Computed values

compound & system & method & remark & initial-state In 1s binding-energy shift (relative to its element's mean in the defect-free film) [eV] & initial-state In 1s binding-energy shift (relative to the same atom without the defect) [eV] \\
\hline
non-crystalline In$_{2}$O$_{3}$ & In atom (neighbours O at 2.15, 2.20, 2.26, 2.32 and 2.38 Å; H at 1.80 Å; nearest metal In at 3.33 Å; 1.8 Å from the defect) at an O vacancy holding one H (charge +1; as H on metal; the missing O was bonded to 4 In; nearest metals In at 2.0 Å, In at 2.4 Å, In at 2.5 Å, In at 2.6 Å and In at 3.4 Å) & r²SCAN & not checked against measurements; a learned potential made the glass; without the cell's charged background, about 0.2 eV higher per unit of positive charge; with the core hole its sign may differ & 0.29 & 0.28 \\
amorphous In-Ga-Zn oxide (In:Ga:Zn = 4:1:1) & In atom (bonded to 6 O; 3.89 Å from the defect) at an O vacancy with one H 3.2 Å away (charge -1; as H on metal; the missing O was bonded to 2 In, 1 Ga and 1 Zn; the metals nearest to the vacant site are Ga at 1.5 Å, In at 1.9 Å, In at 2.1 Å, Ga at 3.7 Å and In at 3.8 Å) & r²SCAN & not checked against measurements; a learned potential made the glass; it may ionize in a larger cell; metals trap two of the electrons, and in HSE06 such forms are almost never as stable as charge +1; includes a lasting rearrangement of the glass; without the cell's charged background, about 0.2 eV higher per unit of positive charge; with the core hole its sign may differ & 0.33 & 0.03 \\
amorphous indium gallium zinc oxide with an atomic ratio of In:Ga:Zn = 3:2:1 & In atom (bonded to 5 O; to 6 O without the defect; 2.58 Å from the defect) at an O vacancy (charge +2; the missing O was bonded to 2 In, 1 Ga and 1 Zn; nearest metals In at 2.5 Å, Zn at 2.5 Å, In at 2.6 Å, Ga at 3.1 Å and Ga at 3.1 Å) & r²SCAN & not checked against measurements; a learned potential made the glass; without the cell's charged background, about 0.2 eV higher per unit of positive charge; with the core hole its sign may differ & -0.33 & -0.11 \\
amorphous indium gallium zinc oxide with an atomic ratio of In:Ga:Zn = 2:1:3 & In atom (bonded to 5 O; to 6 O without the defect; 2.41 Å from the defect) at an O vacancy holding two H (charge +2; as one H on metal and a hydroxyl; the missing O was bonded to 3 In and 1 Zn; nearest metals In at 2.0 Å, Zn at 2.3 Å, In at 2.4 Å, In at 2.8 Å and Zn at 2.8 Å) & r²SCAN & not checked against measurements; a learned potential made the glass; without the cell's charged background, about 0.2 eV higher per unit of positive charge; with the core hole its sign may differ & 0.84 & 0.55 \\
amorphous In-Zn oxide (In:Zn = 1:1) & In atom (bonded to 6 O; 3.68 Å from the defect) at an O vacancy (charge +2; the missing O was bonded to 2 In and 2 Zn; nearest metals Zn at 2.1 Å, In at 2.3 Å, Zn at 2.5 Å, In at 3.0 Å and In at 3.6 Å) & r²SCAN & not checked against measurements; a learned potential made the glass; includes a lasting rearrangement of the glass; without the cell's charged background, about 0.2 eV higher per unit of positive charge; with the core hole its sign may differ & -0.11 & -0.08 \\
amorphous indium gallium zinc oxide with an atomic ratio of In:Ga:Zn = 3:1:1 & In atom (bonded to 5 O; 3.95 Å from the defect) at an O vacancy (charge +2; the missing O was bonded to 4 In; nearest metals In at 2.2 Å, In at 2.4 Å, In at 2.5 Å, In at 2.8 Å and Zn at 3.3 Å) & r²SCAN & not checked against measurements; a learned potential made the glass; includes a lasting rearrangement of the glass; without the cell's charged background, about 0.2 eV higher per unit of positive charge; with the core hole its sign may differ & 0.50 & 0.03 \\
amorphous indium gallium zinc oxide with an atomic ratio of In:Ga:Zn = 1:2:1 & In atom (bonded to 4 O; 3.86 Å from the defect) at an O vacancy (charge 0; the missing O was bonded to 1 In and 2 Ga; nearest metals Ga at 1.5 Å, Ga at 1.8 Å, In at 2.9 Å, In at 2.9 Å and Zn at 3.2 Å) & r²SCAN & not checked against measurements; a learned potential made the glass; with the core hole its sign may differ & -0.19 & 0.11 \\
non-crystalline In-Ga oxide of metal composition In:Ga = 2:1 & In atom (with a share of the trapped electrons; neighbours O at 2.24, 2.24, 2.27, 2.35 and 2.36 Å; nearest metal In at 2.97 Å; 2.15 Å from the defect) at an O vacancy (charge 0; the missing O was bonded to 4 In; nearest metals In at 1.6 Å, In at 2.2 Å, In at 2.2 Å, In at 2.6 Å and In at 3.6 Å) & r²SCAN & not checked against measurements; a learned potential made the glass; with the core hole its sign may differ & 0.73 & 0.10 \\
amorphous indium gallium zinc oxide with an atomic ratio of In:Ga:Zn = 2:1:2 & In atom (bonded to 6 O; to 5 O without the defect; 2.68 Å from the defect) at interstitial H (charge +1; as a hydroxyl; nearest metals Ga at 2.5 Å, Ga at 2.5 Å, Zn at 2.6 Å, In at 2.7 Å and In at 2.7 Å) & r²SCAN & not checked against measurements; a learned potential made the glass; includes a lasting rearrangement of the glass; without the cell's charged background, about 0.2 eV higher per unit of positive charge; with the core hole its sign may differ & 0.41 & 0.06 \\
amorphous In-Ga oxide (In:Ga = 1:5) & In atom (bonded to 6 O; 2.79 Å from the defect) at interstitial H (charge +1; as a hydroxyl; nearest metals Ga at 2.5 Å, In at 2.6 Å, Ga at 2.6 Å, Ga at 2.7 Å and In at 2.8 Å) & r²SCAN & not checked against measurements; a learned potential made the glass; without the cell's charged background, about 0.2 eV higher per unit of positive charge; with the core hole its sign may differ & 0.20 & 0.02 \\
non-crystalline In-Zn oxide of metal composition In:Zn = 2:1 & In atom (bonded to 5 O; to 6 O without the defect; 2.39 Å from the defect) at an O vacancy (charge +2; the missing O was bonded to 3 In; nearest metals In at 2.3 Å, In at 2.3 Å, In at 2.4 Å, Zn at 3.1 Å and In at 3.6 Å) & r²SCAN & not checked against measurements; a learned potential made the glass; without the cell's charged background, about 0.2 eV higher per unit of positive charge; with the core hole its sign may differ & 0.27 & 0.49 \\
amorphous indium gallium zinc oxide with an atomic ratio of In:Ga:Zn = 2:3:1 & In atom (with a share of the trapped electrons; neighbours O at 2.13, 2.16, 2.41 and 2.50 Å; nearest metal In at 2.92 Å; 2.57 Å from the defect) at interstitial H (charge -1; as a hydroxyl; nearest metals Ga at 2.4 Å, Ga at 2.5 Å, In at 2.6 Å, Ga at 2.7 Å and In at 2.9 Å) & r²SCAN & not checked against measurements; a learned potential made the glass; it may ionize in a larger cell; metals trap two of the electrons, and in HSE06 such forms are almost never as stable as charge +1; without the cell's charged background, about 0.2 eV higher per unit of positive charge; with the core hole its sign may differ & 0.12 & -0.16 \\
amorphous indium gallium zinc oxide with an atomic ratio of In:Ga:Zn = 5:1:3 & In atom (bonded to 4 O; 3.31 Å from the defect) at interstitial H (charge -1; as a hydroxyl; nearest metals Zn at 2.5 Å, Zn at 2.8 Å, In at 2.8 Å, In at 2.8 Å and Zn at 2.8 Å) & r²SCAN & not checked against measurements; a learned potential made the glass; it may ionize in a larger cell; metals trap two of the electrons, and in HSE06 such forms are almost never as stable as charge +1; includes a lasting rearrangement of the glass; without the cell's charged background, about 0.2 eV higher per unit of positive charge; with the core hole its sign may differ & 0.50 & 0.19 \\
amorphous indium gallium zinc oxide with an atomic ratio of In:Ga:Zn = 3:1:2 & In atom (bonded to 5 O; 3.19 Å from the defect) at interstitial H (charge -1; as H on metal; nearest metals In at 1.9 Å, In at 2.0 Å, Zn at 2.3 Å, Zn at 2.8 Å and In at 3.2 Å) & r²SCAN & not checked against measurements; a learned potential made the glass; usually not the lowest form at this charge; without the cell's charged background, about 0.2 eV higher per unit of positive charge; with the core hole its sign may differ & -0.04 & -0.10 \\
amorphous indium gallium zinc oxide with an atomic ratio of In:Ga:Zn = 1:1:2 & In atom (neighbours O at 2.05, 2.11, 2.17, 2.25, 2.27 and 2.55 Å; nearest metal Zn at 3.14 Å; 2.74 Å from the defect) at interstitial H (charge +1; as a hydroxyl; nearest metals Zn at 2.4 Å, In at 2.6 Å, In at 2.7 Å, Zn at 2.9 Å and Zn at 3.0 Å) & r²SCAN & not checked against measurements; a learned potential made the glass; without the cell's charged background, about 0.2 eV higher per unit of positive charge; with the core hole its sign may differ & 0.41 & 0.45 \\
amorphous indium gallium zinc oxide with an atomic ratio of In:Ga:Zn = 1:3:2 & In atom (with a share of the trapped electrons; neighbours O at 2.07, 2.13 and 2.18 Å; nearest metal Zn at 2.80 Å; 1.58 Å from the defect) at an O vacancy (charge 0; the missing O was bonded to 1 In, 2 Ga and 1 Zn; nearest metals In at 1.6 Å, Ga at 2.0 Å, Zn at 2.1 Å, Ga at 2.2 Å and Zn at 3.6 Å) & r²SCAN & not checked against measurements; a learned potential made the glass; with the core hole its sign may differ & 0.06 & 0.09 \\
amorphous In-Zn oxide (In:Zn = 1:2) & In atom (bonded to 5 O; 3.58 Å from the defect) at an O vacancy holding one H (charge -1; as H on metal; the missing O was bonded to 1 In and 3 Zn; nearest metals Zn at 1.9 Å, Zn at 2.1 Å, In at 2.3 Å, Zn at 2.4 Å and Zn at 2.8 Å) & r²SCAN & not checked against measurements; a learned potential made the glass; it may ionize in a larger cell; metals trap two of the electrons, and in HSE06 such forms are almost never as stable as charge +1; without the cell's charged background, about 0.2 eV higher per unit of positive charge; with the core hole its sign may differ & 0.51 & -0.11 \\
non-crystalline In-Ga oxide of metal composition In:Ga = 1:1 & In atom (bonded to 5 O; to 6 O without the defect; 1.96 Å from the defect) at an O vacancy (charge +2; the missing O was bonded to 3 In and 1 Ga; nearest metals In at 2.0 Å, In at 2.1 Å, Ga at 2.3 Å, In at 2.5 Å and Ga at 3.3 Å) & r²SCAN & not checked against measurements; a learned potential made the glass; without the cell's charged background, about 0.2 eV higher per unit of positive charge; with the core hole its sign may differ & 0.31 & 0.37 \\
non-crystalline In-Zn oxide of metal composition In:Zn = 5:1 & In atom (neighbours O at 2.06, 2.10, 2.12, 2.14 and 2.32 Å; nearest metal In at 3.16 Å; 2.47 Å from the defect) at an O vacancy (charge +2; the missing O was bonded to 3 In; nearest metals In at 2.3 Å, In at 2.5 Å, In at 2.8 Å, In at 3.2 Å and In at 3.2 Å) & r²SCAN & not checked against measurements; a learned potential made the glass; without the cell's charged background, about 0.2 eV higher per unit of positive charge; with the core hole its sign may differ & 0.65 & 0.48 \\
amorphous In-Ga-Zn oxide (In:Ga:Zn = 5:1:6) & In atom (bonded to 5 O; 3.58 Å from the defect) at two interstitial H from a split H2 (charge 0; as one H on metal and a hydroxyl; the metals nearest to either H are Zn at 1.7 Å, Zn at 1.8 Å, In at 2.7 Å, Zn at 2.7 Å and Zn at 2.7 Å) & r²SCAN & not checked against measurements; a learned potential made the glass; with the core hole its sign may differ & 0.06 & 0.12 \\
low-density amorphous InGaZnO$_{4}$ (5.53 g/cm³) & In atom (bonded to 4 O; to 5 O without the defect; 3.31 Å from the defect) at an O vacancy with one H 2.7 Å away (charge -1; as H on metal; the missing O was bonded to 2 In and 1 Zn; the metals nearest to the vacant site are Zn at 1.7 Å, In at 1.7 Å, In at 2.3 Å, Zn at 3.2 Å and In at 3.3 Å) & r²SCAN & not checked against measurements; a learned potential made the glass; metals trap two of the electrons, and in HSE06 such forms are almost never as stable as charge +1; without the cell's charged background, about 0.2 eV higher per unit of positive charge; with the core hole its sign may differ & 0.48 & -0.01 \\
non-crystalline In-Ga oxide of metal composition In:Ga = 3:1 & In atom (bonded to 5 O; 2.83 Å from the defect) at an O vacancy holding one H (charge +1; as H on metal; the missing O was bonded to 3 In; nearest metals In at 2.2 Å, In at 2.5 Å, In at 2.6 Å, In at 2.8 Å and Ga at 3.0 Å) & r²SCAN & not checked against measurements; a learned potential made the glass; without the cell's charged background, about 0.2 eV higher per unit of positive charge; with the core hole its sign may differ & 0.10 & 0.18 \\
non-crystalline In-Ga oxide of metal composition In:Ga = 1:2 & In atom (bonded to 6 O; 3.66 Å from the defect) at interstitial H (charge -1; as H on metal; nearest metals Ga at 1.7 Å, In at 2.1 Å, Ga at 2.5 Å, Ga at 3.1 Å and Ga at 3.4 Å) & r²SCAN & not checked against measurements; a learned potential made the glass; usually not the lowest form at this charge; without the cell's charged background, about 0.2 eV higher per unit of positive charge; with the core hole its sign may differ & 0.35 & 0.01 \\
amorphous indium gallium zinc oxide with an atomic ratio of In:Ga:Zn = 2:1:1 & In atom (bonded to 5 O; 3.18 Å from the defect) at two interstitial H from a split H2 (charge 0; as one H on metal and a hydroxyl; the metals nearest to either H are In at 1.7 Å, Zn at 2.5 Å, Ga at 2.6 Å, In at 2.6 Å and Ga at 3.0 Å) & r²SCAN & not checked against measurements; a learned potential made the glass; the structure isn't a minimum in HSE06; with the core hole its sign may differ & 0.18 & -0.06 \\
amorphous indium gallium zinc oxide with an atomic ratio of In:Ga:Zn = 10:1:1 & In atom (neighbours O at 2.09, 2.11, 2.19, 2.25, 2.26 and 2.37 Å; nearest metal Zn at 3.05 Å; 3.0 Å from the defect) at interstitial H (charge +1; as a hydroxyl; nearest metals Zn at 2.5 Å, In at 2.8 Å, In at 2.9 Å, In at 2.9 Å and In at 3.0 Å) & r²SCAN & not checked against measurements; a learned potential made the glass; without the cell's charged background, about 0.2 eV higher per unit of positive charge; with the core hole its sign may differ & -0.10 & 0.33 \\
amorphous indium gallium zinc oxide with an atomic ratio of In:Ga:Zn = 1:4:1 & In atom (with a share of the trapped electrons; neighbours O at 2.23, 2.33, 2.41 and 2.53 Å; nearest metal Ga at 3.05 Å; 3.9 Å from the defect) at interstitial H (charge -1; as a hydroxyl; nearest metals Ga at 2.3 Å, Ga at 2.5 Å, Ga at 2.5 Å, Ga at 2.6 Å and Ga at 2.7 Å) & r²SCAN & not checked against measurements; a learned potential made the glass; it may ionize in a larger cell; metals trap two of the electrons, and in HSE06 such forms are almost never as stable as charge +1; without the cell's charged background, about 0.2 eV higher per unit of positive charge; with the core hole its sign may differ & -0.09 & -0.48 \\